According to ωB97M-V//r2SCAN+rVV10, BCl3 adsorbed on Ge(100)-(2×1), with one Cl on each dimer atom (coverage 0.78 per nm², intact) (remark: not checked against measurements) has an adsorption energy (negative if bound) of -0.28 eV.
According to RPBE-D3//r2SCAN+rVV10, atomic H adsorbed on β-Si3N4(0001) with 6.0 F and 6.0 NH per nm² (coverage 0.67 per nm²) (remark: not checked against measurements) has an adsorption energy (negative if bound) of -0.07 eV and an adsorption energy (against half a free H2 molecule) of 2.22 eV.
According to RPBE-D3//r2SCAN+rVV10, BH3 adsorbed on bare anatase TiO2(101) (coverage 0.86 per nm², intact) (remark: not checked against measurements; counts from the monomer, though the vapour can be largely dimers) has an adsorption energy (negative if bound) of -1.34 eV.
At the r2SCAN+rVV10//rev-vdW-DF2 level, Al(CH₃)₃ adsorbed on (110)-oriented, Al/Ni-terminated NiAl after prior adsorption of 7.5 CH₃ per nm² (slab area 0.94 × 10⁻¹⁴ cm² per cell) (remark: the same calculation in rev-vdW-DF2 missed its lab check on clean surfaces) shows an adsorption energy (negative if bound) of -0.66 eV.
At the rev-vdW-DF2 level, atomic chlorine on the silicon-terminated (112) face of tetragonal MoSi₂ precovered with oxygen at 9.7 atoms/nm² (slab area 1.24 × 10⁻¹⁴ cm² per cell) (remark: this method missed its lab check on clean surfaces; the surface itself rearranges; the layer rearranges into a lower form than its reference; the layer has a lower arrangement that the search missed; the search may have missed a lower arrangement of the layer; may include a further rebuilding of the surface) shows an adsorption energy (negative if bound) of -3.70 eV and a change in adsorption energy from the clean surface (positive if weaker) of 0.07 eV.
At the rev-vdW-DF2 level, the MoBr₄ adsorbate on Mo(321) (remark: this method missed its lab check) shows an adsorption energy (negative if bound) of -6.58 eV and a formation energy (against Mo(s), HBr(g) and H2(g)) of -7.41 eV.
At the rev-vdW-DF2 level, trisilylamine adsorbed on bare C54-TiSi2(001) (associative (non-dissociative) adsorption at 0.64 nm⁻²) (remark: not checked against measurements; the thin slab distorts; the surface is metastable, as it has a lower form; at best metastable, as a reacted form is lower in r2SCAN+rVV10; a bond of the surface opens) shows an adsorption energy (negative if bound) of -1.64 eV.
According to HSE06-D3//r2SCAN+rVV10, HfCl₄ on OH-terminated Si(111), all top-layer Si dangling bonds capped by OH (associative (non-dissociative) adsorption at 0.87 nm⁻²) (remark: not checked against measurements; an idealized termination) has an adsorption energy (negative if bound) of -1.16 eV.